Simulation summary

Formula & Symmetry & System & Method & Result \\
\hline
ordered ZrTaSe0.75S0.25 & I4mm, tetragonal & - & rVV10 & elastic constant C33 71.54 GPa; elastic constant C44 34.05 GPa; Poisson's ratio (Hill average) 0.244 \\
K5PS & P4/mmm, tetragonal & - & DFT (PBEsol) & elastic constant C33 27.32 GPa; elastic constant C44 14.16 GPa; Poisson's ratio (Hill average) 0.243; longitudinal speed of sound in a polycrystal 4.156 km/s; transverse speed of sound in a polycrystal 2.422 km/s; elastic Debye temperature 253.3 K \\
KInO2 & P6_3/mmc, hexagonal & - & hybrid DFT (HSE06) & elastic constant C33 173.4 GPa; elastic constant C44 36.70 GPa; Poisson's ratio (Hill average) 0.278; longitudinal speed of sound in a polycrystal 5.610 km/s; transverse speed of sound in a polycrystal 3.110 km/s; elastic Debye temperature 423.3 K \\
InGa4Al2As7 & R3m, rhombohedral & - & DFT (PBEsol) & elastic constant C33 137.0 GPa; elastic constant C44 33.94 GPa; Poisson's ratio (Hill average) 0.259; Vickers hardness (empirical estimate) 5.852 GPa; longitudinal speed of sound in a polycrystal 4.923 km/s; transverse speed of sound in a polycrystal 2.809 km/s \\
ordered Mg0.5Zn0.5CN2 & R-3m, rhombohedral & 1:1 superlattice & DFT (PBEsol) & elastic constant C33 397.1 GPa; elastic constant C44 5.65 GPa; Poisson's ratio (Hill average) 0.386 \\
ZrSiC2 & P3m1, trigonal & - & DFT (PBEsol) & elastic constant C33 224.5 GPa; elastic constant C44 33.37 GPa; Poisson's ratio (Hill average) 0.355; longitudinal speed of sound in a polycrystal 7.212 km/s; transverse speed of sound in a polycrystal 3.417 km/s; elastic Debye temperature 485.0 K \\
Al6As5Sb & P-4m2, tetragonal & - & DFT (PBEsol) & elastic constant C33 100.8 GPa; elastic constant C44 47.43 GPa; Poisson's ratio (Hill average) 0.271; Vickers hardness (empirical estimate) 5.594 GPa; longitudinal speed of sound in a polycrystal 5.566 km/s; transverse speed of sound in a polycrystal 3.119 km/s \\
YTaN2 & P63/mmc & - & DFT (PBEsol) & elastic constant C33 521.2 GPa; elastic constant C44 182.9 GPa; Poisson's ratio (Hill average) 0.228; longitudinal speed of sound in a polycrystal 6.902 km/s; transverse speed of sound in a polycrystal 4.095 km/s; elastic Debye temperature 592.7 K \\